clean Ru(0001) surface versus an a-SiO2 surface with 4.1 OH groups per nm², initial uptake of tricarbonyl(trimethylenemethane)ruthenium after the inhibitor 2,2,6,6-tetramethyl-3,5-heptanedione (enol) (100 Pa; a layer with a one-molecule gap in each cell wherever it stays), precursor at 10 Pa by transition-state theory on rev-vdW-DF2//r2SCAN+rVV10 (no better than guessing on published processes) (remark: this method missed its lab check on sticking probabilities; first steps on ideal surfaces, not a film's selectivity; one patch of a glass that a learned potential made; the reference surface relaxed to a lower form; the slab has a lower form; this approach missed its lab check on selectivity; uptake on Ru(0001) is rough; uptake on SiO2 may be too low) -> log10 of the uptake rate ratio of Ru(0001) to SiO2 at 150 °C 8.7